formula; system; method; remark; quadrupole coupling eQVzz/h of ¹⁴N [MHz]; field-gradient asymmetry η
wurtzite aluminum nitride; pair made of Al-site B and N-site C (B_Al–C_N), charge +2, spin 1/2, about Cs symmetry, nucleus: N with 4 Al at 1.86 to 1.93 Å, 3.32 Å from the atom with the most spin, mean of 2 alike; HSE; the sign means little, as η is near 1; 0.47; 0.95